the reaction N2O* → N2* + O* on Mo(110) precovered with 10.7 CO per nm², 1.12 nm² cell by r2SCAN+rVV10//rev-vdW-DF2 (remark: the same calculation in rev-vdW-DF2 missed its lab check on clean surfaces' barriers; an adsorbed state may be short-lived; the layer rearranges into a higher form than its reference, and a lower one may exist) → Ea from the adsorbed reactant 0.20 eV
the reaction CH3NC(CH)N* → CH3NCCH* + N* on Al/Cu-terminated θ-CuAl2(101) by r2SCAN+rVV10//rev-vdW-DF2 (remark: the same calculation in rev-vdW-DF2 missed its lab check; the surface itself rearranges) → Ea from the adsorbed reactant 1.20 eV
the reaction Rh(acac)(cod)* → Rh(cod)* + acac* on Rh(111) precovered with 2.5 CH3 per nm², 1.57 nm² cell, acac: acetylacetonate, cod: 1,5-cyclooctadiene by optB88-vdW//rev-vdW-DF2 (remark: the same calculation in rev-vdW-DF2 missed its lab check on clean surfaces' barriers; the layer rearranges into a higher form than its reference, and a lower one may exist; the search may have missed a lower arrangement of the layer; DFT didn't follow the whole path) → Ea from the adsorbed reactant 0.54 eV
(CH3)3CNH2* dissociation to CH3C(CH2)(CH3)NH2* + H* on O/Ru(0001) with 9.8 O atoms/nm², simulation cell of 1.02 nm² in the surface plane by RPBE//rev-vdW-DF2 → Ea from the adsorbed reactant 1.19 eV, change in apparent activation energy relative to the clean surface, both measured from the gas phase 0.24 eV
HCOOH(ads) → CHOH(ads) + O(ads) on Ir(111) at a CH2CHCH2 precoverage of 2.9 nm⁻², simulation cell of 1.03 nm² in the surface plane by r2SCAN+rVV10//rev-vdW-DF2 (remark: the same calculation in rev-vdW-DF2 missed its lab check on clean surfaces' barriers) → Ea from the adsorbed reactant 0.94 eV, activation energy of the reverse reaction from the separately adsorbed products 0.74 eV, change in apparent activation energy relative to the clean surface, both measured from the gas phase 0.10 eV
the reaction RuF5* → RuF4* + F* on Al-terminated RuAl(100) precovered with 4.7 C2H5 per nm², 1.07 nm² cell by RPBE//rev-vdW-DF2 (remark: the layer rearranges into a higher form than its reference, and a lower one may exist; it may split as it lands) → Ea from the adsorbed reactant 0.78 eV
SiCl2F2(ads) → SiClF2(ads) + Cl(ads) on CoSi2(110) with mixed Co/Si termination by RPBE//rev-vdW-DF2 (remark: the reactant is unbound in this method, so this means little) → Ea from the adsorbed reactant 0.90 eV
the reaction MoH2Cp2* → MoH2(Cp)* + (Cp)* on Si-terminated tetragonal MoSi2(112) precovered with 3.0 (Cp) per nm², 1.65 nm² cell by r2SCAN+rVV10//rev-vdW-DF2 (remark: the same calculation in rev-vdW-DF2 missed its lab check on clean surfaces' barriers; the saddle has no imaginary mode on a rigid slab; the search may have missed a lower arrangement of the layer; a lower path may have been missed; DFT didn't follow the whole path) → Ea from the adsorbed reactant 2.02 eV, transition-state energy referenced to the vapor-phase reactant 0.93 eV